According to PBEsol+D3(BJ), monoclinic Cd2Zn2Te3S (Cm) (remark: doubtful: it includes the strain energy of another functional's geometry) has an energy of mixing ΔE_mix (reference states: CdZnTe2 and CdZnS2, both in space group P3m1) of 32.09 meV atom⁻¹.